Calculated properties

HfZr2CN2 in I4/mmm, (001) surface, 13.8 Å film by GGA-PBEsol (remark: doubtful) => E_vac − EF 2.35 eV
Co2Si3 in P-3m1, (0001) surface, 9.3 Å film by GGA-PBEsol (remark: doubtful: a missing or small moment may come from starting with too little spin, or none) => specific surface energy 1.77 J/m2
Nb2C in Pnma, No. 62, Ti atom occupying a Nb lattice site (Ti_Nb) (site 2 of 2), 1 in 16 by r2SCAN+SOC => mean density of states in a window of roughly ±0.4 eV centred on EF 0.469 states/eV per atom
SrRh2Ga2 in Fddd, (010) surface, 7.8 Å film by GGA-PBEsol => specific surface energy 1.43 J/m2
Al6MnTa6 in R-3m, No. 166, vanadium atom occupying a Ta lattice site (14-fold site), 1 in 24 by GGA-PBEsol (remark: not the ground state) => ΔE_sub 0.07 eV
Ti3Ni2Si4 in C2/m, (001) surface, 6.8 Å film by r²SCAN => average nearest-neighbor distance 2.368 Å, film thickness t from the outermost nuclear positions 5.074 Å, shortest nearest-neighbor distance 2.243 Å
RuMo2Se4 in P-1, No. 2, S atom occupying a Se lattice site (S_Se) (site 4 of 4), 1 in 16 by r²SCAN => calculated max. energy gap near EF 0.582 eV, calculated gap between the highest occupied and lowest unoccupied levels 0.582 eV; vs lab value: undoped RuMo2Se4 (Chevrel phase, R-3): band gap 1.3 eV
Mo5W6Nb(001) in Immm, No. 71, 6.7 Å film by DFT-LDA (remark: doubtful: it includes the strain energy of another functional's geometry) => specific surface energy 3.71 J/m2
kotulskite (PdTe), (10-10) surface plane, 14.4 Å film by rev-vdW-DF2 => mean density of states in a window of roughly ±0.2 eV centred on EF 0.529 states/eV per atom
GaY8Sb3Te4 in R-3m, No. 166, neutral missing Te atom (v_Te) (site 2 of 2), 32-atom cell by r²SCAN => mean density of states in a window of roughly ±0.4 eV centred on EF 0.333 states/eV per atom
LaReIn5 in P4/mmm by GGA-PBEsol => volume per atom 24.1 Å^3/atom
ZrTeSe4 in C2/m, sheet, 1 layer by r2SCAN+D3(BJ) => directional harmonic mean hole mass ⟨1/mh*⟩⁻¹ 0.279 m_e
Sc2Ge(001) in P4/nmm, No. 129, 7.4 Å film by DFT-LDA => mean density of states in a window of roughly ±0.2 eV centred on EF 0.516 states/eV per atom
Ru6NbTa2Ti3 in P4mm, No. 99, neutral missing Ru atom (v_Ru) (next to 2 Nb and 6 Ti), 24-atom cell by GGA-PBEsol => mean density of states in a window of roughly ±0.4 eV centred on EF 0.772 states/eV per atom
KTl in P63/mmc, Au substituting for Tl (site 1 of 2), 1 in 16 by HSE (remark: doubtful) => calculated max. energy gap near EF 0.211 eV, calculated gap between the highest occupied and lowest unoccupied levels 0.211 eV, net spin magnetization integrated over the cell 2 Bohr magnetons
AuGeAs2 in I-42d, neutral Ge vacancy, 32-atom cell, from the pure elements by r2SCAN+rVV10 => E_f 2.08 eV